Calculated properties

| Compound | Space group | Method | Result |
|---|---|---|---|
| monoclinic ordered Sc₃PSe₁.₅S₀.₅ | C2/m | r2SCAN | unscreened plasma energy of free electrons 3.63 eV; least unscreened plasma energy over polarisations 2.84 eV; lowest plasmon 18.39 eV; sunlight absorbed by an opaque piece 54 %; daylight through a 10 nm film 64 %; width of hyperbolic range 0.30 eV |
| Ba2CoF6 | P-1 | r2SCAN+U | bulk modulus 70 GPa |
| tetragonal CoGe₄ | I4/mmm | r2SCAN | field gradient Vzz (Co) 1.58 ×10²¹ V/m²; field gradient's asymmetry (Co) 0.02; quadrupole coupling size (Co) 16.1 MHz; highest NQR line (Co) 3.45 MHz; field gradient Vzz (Ge) 8.55 ×10²¹ V/m²; field gradient's asymmetry (Ge) 0.33 |
| AuIrF6 | P-1 | HSE06 | sizes of the largest moments within atomic spheres (Au) 0.60 μB; sizes of the largest moments within atomic spheres (Ir) 0.56 μB; sizes of the largest moments within atomic spheres (F) 0.11 μB |
| RuOBr2 | Immm | HSE06 | calculated band gap 1.7 eV |
| Sc4S3 | Cmmm | r2SCAN | plasma frequency 2.87 eV; rms Fermi velocity 3.51 ×10⁵ m/s; resistivity times mean free path 23.0 ×10⁻¹⁶ Ω m²; lowest plasma frequency 2.56 eV; highest plasma frequency 3.22 eV; resistivity times mean free path along best axis 19.8 ×10⁻¹⁶ Ω m² |
| monoclinic BiLuO₃ | C2/c | r2SCAN | mean electron effective mass 0.64 m_e |
| tetragonal AuRu₂Nb | P4/mmm | HSE06 | calculated band gap 0.0 eV |